Computed values

Compound, Symmetry, Method, Result
Na2ZrTe2Se, No. 12, r2SCAN+rVV10, nearest neighbours (Zr–Se) 2.70 Å; nearest neighbours (Zr–Te) 2.91 Å; nearest neighbours (Na–Se) 3.01 Å
Gd3YFe4O12, No. 6, r2SCAN+U, nearest neighbours (Fe–O) 2.00 Å; nearest neighbours (Y–O) 2.24 Å; nearest neighbours (Gd–O) 2.27 Å
Mg2TiRh5B2, No. 127, r²SCAN, nearest neighbours (Rh–B) 2.16 Å; nearest neighbours (Ti–Rh) 2.59 Å; nearest neighbours (Mg–B) 2.66 Å
Mn3TiSe6, No. 146, r²SCAN, nearest neighbours (Ti–Se) 2.54 Å; nearest neighbours (Mn–Se) 2.56 Å
SrCa2MoO6, No. 14, r²SCAN, nearest neighbours (Mo–O) 1.90 Å; nearest neighbours (Ca–O) 2.30 Å; nearest neighbours (Sr–O) 2.38 Å
La2Ru, C2/m, r2SCAN+rVV10, nearest neighbours (La–Ru) 2.73 Å
La2Pd4InAs3, No. 115, r²SCAN, nearest neighbours (Pd–As) 2.45 Å; nearest neighbours (Pd–In) 2.68 Å; nearest neighbours (La–As) 3.23 Å
C17H12Br2N4O2S, No. 2, r2SCAN+rVV10, nearest neighbours (H–O) 1.03 Å; nearest neighbours (C–H) 1.08 Å; nearest neighbours (C–O) 1.22 Å; nearest neighbours (C–N) 1.31 Å; nearest neighbours (N–N) 1.36 Å; nearest neighbours (C–C) 1.38 Å